Crystal & Symmetry & System & Functional & Result \\
\hline
ScRhAu2 & P4/mmm & - & PBEsol+DMFT & largest persistent d-electron local moment in the paramagnet 0.010 μB; largest instantaneous d-electron local moment 1.144 μB; effective mass enhancement 1.010 \\
AgCu2Al & P4/mmm, tetragonal & - & vdW-DF3-opt1 & average volume per atom 13.5 Å³/atom \\
Pd4Se & P-421c & +2.4% uniaxial strain along [001] & PBEsol & average volume per atom 15.4 Å³/atom \\
TiGe2C3 & P63mc, hexagonal & - & PBEsol & ε(0) 17.2 \\
Sn3Si5 & R3m, rhombohedral & under 8 GPa pressure & HSE06 & average volume per atom 23.0 Å³/atom \\
IrPb & Cmcm & - & PBEsol & density of states within about 0.4 eV of the Fermi energy 0.617 states/eV per atom; highest zone-center phonon frequency of the computed cell 170.3 1/cm \\
TiCoAl5 & P4/mmm & - & HSE06 & calculated VBM–CBM gap 0.00 eV \\
Ta2Pd & I4/mmm, tetragonal & - & r²SCAN & ρ_calc 15.46 g/cm³; mean NN distance 2.814 Å; unit-cell parameter a 2.814 Å; unit cell dimension c 12.70 Å; average distance from the Pd site to its 12 nearest neighbors 2.846 Å \\